{"compound": "hexagonal LaCo3Cu2", "space_group": "P6/mmm", "method": "PBEsol+DMFT", "largest screened d-shell local moment in the paramagnetic phase [Bohr magnetons]": 0.969, "maximum instantaneous local moment of a d shell [Bohr magnetons]": 1.641, "m*/m_band": 3.261}
{"compound": "NbP2", "space_group": "C2/m", "system": "+3.6% uniaxial strain along [010], other dimensions held", "method": "PBEsol+DMFT", "largest screened d-shell local moment in the paramagnetic phase [Bohr magnetons]": 0.000, "maximum instantaneous local moment of a d shell [Bohr magnetons]": 1.698, "m*/m_band": 1.042}
{"compound": "tetragonal Pd4Ni", "space_group": "I4/mmm", "system": "-2% uniaxial strain parallel to [110]", "method": "PBEsol+DMFT", "largest screened d-shell local moment in the paramagnetic phase [Bohr magnetons]": 0.663, "maximum instantaneous local moment of a d shell [Bohr magnetons]": 1.070, "m*/m_band": 1.636}
{"compound": "TaZrMo4", "space_group": "F-43m", "system": "on the lattice of HfZrMo4", "method": "PBEsol+DMFT", "largest screened d-shell local moment in the paramagnetic phase [Bohr magnetons]": 0.000, "maximum instantaneous local moment of a d shell [Bohr magnetons]": 1.768, "m*/m_band": 1.074}
{"compound": "Ti3O4", "space_group": "I4/mmm", "method": "PBEsol+DMFT", "largest screened d-shell local moment in the paramagnetic phase [Bohr magnetons]": 0.116, "maximum instantaneous local moment of a d shell [Bohr magnetons]": 1.415, "m*/m_band": 1.307}
{"compound": "tetragonal KCoO2", "space_group": "P4/nmm", "method": "PBEsol+DMFT", "remark": "not the ground state", "largest screened d-shell local moment in the paramagnetic phase [Bohr magnetons]": 3.651, "maximum instantaneous local moment of a d shell [Bohr magnetons]": 3.690}
{"compound": "hexagonal Ni3In2Sn", "space_group": "P6/mmm", "method": "PBEsol+DMFT", "largest screened d-shell local moment in the paramagnetic phase [Bohr magnetons]": 0.070, "maximum instantaneous local moment of a d shell [Bohr magnetons]": 0.977, "m*/m_band": 1.319}
{"compound": "tetragonal K2MnI5Br", "space_group": "I4mm", "method": "PBEsol+DMFT", "largest screened d-shell local moment in the paramagnetic phase [Bohr magnetons]": 3.732, "maximum instantaneous local moment of a d shell [Bohr magnetons]": 3.902}
{"compound": "tetragonal TiCo2Pt", "space_group": "P4/mmm", "method": "PBEsol+DMFT", "largest screened d-shell local moment in the paramagnetic phase [Bohr magnetons]": 0.443, "maximum instantaneous local moment of a d shell [Bohr magnetons]": 1.596, "m*/m_band": 1.730}
{"compound": "B2 RuAl", "space_group": "Pm-3m", "method": "PBEsol+DMFT", "largest screened d-shell local moment in the paramagnetic phase [Bohr magnetons]": 0.136, "maximum instantaneous local moment of a d shell [Bohr magnetons]": 1.409, "m*/m_band": 1.197}
{"compound": "TaNb2Au3", "space_group": "P4/mmm", "method": "PBEsol+DMFT", "largest screened d-shell local moment in the paramagnetic phase [Bohr magnetons]": 0.152, "maximum instantaneous local moment of a d shell [Bohr magnetons]": 1.758, "m*/m_band": 1.091}
{"compound": "monoclinic Mg2TiPb", "space_group": "C2/m", "method": "PBEsol+DMFT", "largest screened d-shell local moment in the paramagnetic phase [Bohr magnetons]": 0.850, "maximum instantaneous local moment of a d shell [Bohr magnetons]": 1.945, "m*/m_band": 1.757}
{"compound": "tetragonal Rh4NiAu", "space_group": "P4/mmm", "method": "PBEsol+DMFT", "largest screened d-shell local moment in the paramagnetic phase [Bohr magnetons]": 0.229, "maximum instantaneous local moment of a d shell [Bohr magnetons]": 1.307, "m*/m_band": 1.354}
{"compound": "monoclinic niobium(IV) sulfide (NbS2)", "space_group": "Cm", "method": "PBEsol+DMFT", "largest screened d-shell local moment in the paramagnetic phase [Bohr magnetons]": 0.257, "maximum instantaneous local moment of a d shell [Bohr magnetons]": 1.690, "m*/m_band": 1.187}
{"compound": "tetragonal gallium orthoniobate (GaNbO4)", "space_group": "I-4", "system": "-1% uniaxial strain parallel to [110]", "method": "PBEsol+DMFT", "largest screened d-shell local moment in the paramagnetic phase [Bohr magnetons]": 0.000, "maximum instantaneous local moment of a d shell [Bohr magnetons]": 1.389}
{"compound": "orthorhombic Pd3Cd", "space_group": "Pmm2", "method": "PBEsol+DMFT", "largest screened d-shell local moment in the paramagnetic phase [Bohr magnetons]": 0.043, "maximum instantaneous local moment of a d shell [Bohr magnetons]": 0.616, "m*/m_band": 1.029}
{"compound": "tetragonal vanadium(III) nitride (VN)", "space_group": "I4/mmm", "system": "at the lattice parameters of FeN", "method": "PBEsol+DMFT", "largest screened d-shell local moment in the paramagnetic phase [Bohr magnetons]": 0.303, "maximum instantaneous local moment of a d shell [Bohr magnetons]": 1.739, "m*/m_band": 1.451}
{"compound": "tetragonal Co2HfGe2", "space_group": "I4/mmm", "method": "PBEsol+DMFT", "largest screened d-shell local moment in the paramagnetic phase [Bohr magnetons]": 0.189, "maximum instantaneous local moment of a d shell [Bohr magnetons]": 1.385, "m*/m_band": 1.326}
{"compound": "monoclinic VAu4", "space_group": "C2/m", "method": "PBEsol+DMFT", "largest screened d-shell local moment in the paramagnetic phase [Bohr magnetons]": 2.623, "maximum instantaneous local moment of a d shell [Bohr magnetons]": 2.998}
{"compound": "Ru2HfSi", "space_group": "P4/mmm", "method": "PBEsol+DMFT", "largest screened d-shell local moment in the paramagnetic phase [Bohr magnetons]": 0.044, "maximum instantaneous local moment of a d shell [Bohr magnetons]": 1.437, "m*/m_band": 1.102}
{"compound": "cubic Mn8CN", "space_group": "Fm-3m", "method": "PBEsol+DMFT", "largest screened d-shell local moment in the paramagnetic phase [Bohr magnetons]": 3.899, "maximum instantaneous local moment of a d shell [Bohr magnetons]": 3.987}
{"compound": "NiIr2", "space_group": "P-3m1", "method": "PBEsol+DMFT", "largest screened d-shell local moment in the paramagnetic phase [Bohr magnetons]": 0.162, "maximum instantaneous local moment of a d shell [Bohr magnetons]": 1.050, "m*/m_band": 1.281}
{"compound": "orthorhombic SrPdPt2O6", "space_group": "Cmmm", "method": "PBEsol+DMFT", "largest screened d-shell local moment in the paramagnetic phase [Bohr magnetons]": 0.026, "maximum instantaneous local moment of a d shell [Bohr magnetons]": 0.847}
{"compound": "monoclinic Ru2Co2Ni", "space_group": "P2/m", "system": "-2% equibiaxial strain in (001)", "method": "PBEsol+DMFT", "largest screened d-shell local moment in the paramagnetic phase [Bohr magnetons]": 1.067, "maximum instantaneous local moment of a d shell [Bohr magnetons]": 1.699, "m*/m_band": 2.239}
{"compound": "NaYRuH6", "space_group": "F-43m", "system": "-1.6% biaxial strain in the (111) plane", "method": "PBEsol+DMFT", "largest screened d-shell local moment in the paramagnetic phase [Bohr magnetons]": 0.000, "maximum instantaneous local moment of a d shell [Bohr magnetons]": 1.278}
{"compound": "monoclinic Mo3Si4Ge2", "space_group": "C2", "method": "PBEsol+DMFT", "largest screened d-shell local moment in the paramagnetic phase [Bohr magnetons]": 0.066, "maximum instantaneous local moment of a d shell [Bohr magnetons]": 1.693}
{"compound": "trigonal W3NbC2Si2", "space_group": "P3m1", "method": "PBEsol+DMFT", "largest screened d-shell local moment in the paramagnetic phase [Bohr magnetons]": 0.081, "maximum instantaneous local moment of a d shell [Bohr magnetons]": 1.690, "m*/m_band": 1.016}
{"compound": "cubic ordered Ti0.5Hf0.5Zn2", "space_group": "F-43m", "method": "PBEsol+DMFT", "largest screened d-shell local moment in the paramagnetic phase [Bohr magnetons]": 1.065, "maximum instantaneous local moment of a d shell [Bohr magnetons]": 1.946, "m*/m_band": 1.648}
{"compound": "hexagonal Ni2InSn", "space_group": "P63/mmc", "method": "PBEsol+DMFT", "largest screened d-shell local moment in the paramagnetic phase [Bohr magnetons]": 0.009, "maximum instantaneous local moment of a d shell [Bohr magnetons]": 0.947, "m*/m_band": 1.224}
{"compound": "rhombohedral CdNiC2O6", "space_group": "R-3", "system": "+1% equibiaxial strain in (0001)", "method": "PBEsol+DMFT", "largest screened d-shell local moment in the paramagnetic phase [Bohr magnetons]": 1.882, "maximum instantaneous local moment of a d shell [Bohr magnetons]": 1.913}
{"compound": "monoclinic NbPtS3Se", "space_group": "Pm", "method": "PBEsol+DMFT", "largest screened d-shell local moment in the paramagnetic phase [Bohr magnetons]": 0.143, "maximum instantaneous local moment of a d shell [Bohr magnetons]": 1.671, "m*/m_band": 1.069}
{"compound": "orthorhombic RuW3O8", "space_group": "Immm", "method": "PBEsol+DMFT", "largest screened d-shell local moment in the paramagnetic phase [Bohr magnetons]": 0.077, "maximum instantaneous local moment of a d shell [Bohr magnetons]": 1.252, "m*/m_band": 1.024}